1. Tl$_{3}$ReO$_{6}$ (P$\bar{1}$): r2SCAN magnetic moment 0.00 μB/atom